Calculated properties

| crystal | case | functional | remark | result |
|---|---|---|---|---|
| a-Al2O3 with a surface OH coverage of 7.2 per nm² | reaction MoF6 → MoF5* + F* at a full inhibitor layer of (dimethylamino)trimethylsilane (bound by SiMe3(NMe2) + H* → SiC3H9* + C2H7N; 2.7 per nm²), 1.11 nm² surface unit cell, gas-phase pressure of 10 Pa | transition-state theory on optB88-vdW//r²SCAN+rVV10 | not checked against measurements; one patch of a glass that a learned potential made; the slab has a lower form; with estimated vibrations | log10 of the net rate per site in s⁻¹ at 250 °C, for this reaction in the absence of competing ones -19.7; log10 of the net rate per site in s⁻¹ at 400 °C, for this reaction in the absence of competing ones -15.6; log10 of the net rate per site in s⁻¹ at 550 °C, for this reaction in the absence of competing ones -13.3 |
| dried amorphous SiO2, with strained, exposed Si and 1.4 free OH per nm² | reaction PH2(tBu) → C4H10P* + H* (by P-H scission, with the H going to the surface's O, opening one of the surface's Si-O bonds; PH2(tBu) = (tert-butyl)phosphine), 1.45 nm² cell, gas at 10 Pa | transition-state theory on optB88-vdW//r²SCAN+rVV10 | r2SCAN+rVV10 missed its lab check on sticking probabilities; one patch of a glass that a learned potential made; the product can fall back, so it assumes a further step that takes 1 s; the slab has a lower form | log10 of the net rate per site in s⁻¹ at 150 °C, for this reaction in the absence of competing ones 0.9; log10 of the net rate per site in s⁻¹ at 250 °C, for this reaction in the absence of competing ones -0.5; log10 of the net rate per site in s⁻¹ at 350 °C, for this reaction in the absence of competing ones -2.5; log10 of the net rate per site in s⁻¹ at 450 °C, for this reaction in the absence of competing ones -4.0 |
| bare Mo(110) | reaction InMe3 → InMe2* + Me* (InMe3 = trimethylindium) at a full inhibitor layer of aniline (bound by aniline → C6H6N* + ½ H2; 2.6 per nm²), less one molecule per cell,, 1.54 nm² cell, gas at 10 Pa | transition-state theory on rev-vdW-DF2//r²SCAN+rVV10 | not checked against measurements; an upper limit; other bonds change too; with estimated vibrations | log10 of the net rate per site in s⁻¹ at 150 °C, for this reaction in the absence of competing ones 4.3; log10 of the net rate per site in s⁻¹ at 250 °C, for this reaction in the absence of competing ones 4.3; log10 of the net rate per site in s⁻¹ at 350 °C, for this reaction in the absence of competing ones 4.2 |
| clean (0001) facet of Ru | reaction [C2H3O2]* + Ru(EtCp)2 → EtCp* + [C2H3O2]Ru(EtCp)* (Ru(EtCp)2 = bis(ethylcyclopentadienyl)ruthenium) at a full inhibitor layer of acetic acid (bound by AcOH → C2H3O2* + ½ H2; 7.6 per nm²), less one molecule per cell,, 1.57 nm² surface unit cell, gas-phase pressure of 10 Pa | transition-state theory on optB88-vdW//r²SCAN+rVV10 | not checked against measurements; from a constrained structure, not a true saddle; the final products' energy is unknown; with estimated vibrations | log10 of the net rate per site in s⁻¹ at 150 °C, for this reaction in the absence of competing ones -46.4; log10 of the net rate per site in s⁻¹ at 250 °C, for this reaction in the absence of competing ones -37.8; log10 of the net rate per site in s⁻¹ at 350 °C, for this reaction in the absence of competing ones -32.0 |